Crystal  Space group  Theory  Result
TlBiS₂  R3̄m  r2SCAN  volumetric mass density 7.26 g/cm^3; energy relative to competing phases -19 meV/atom; cohesion energy 3.06 eV/atom
Zr₃TiN₅  Cm  r2SCAN  volumetric mass density 5.76 g/cm^3; energy relative to competing phases 47 meV/atom; cohesion energy 6.87 eV/atom; density of states at the Fermi level 0.25 per eV per atom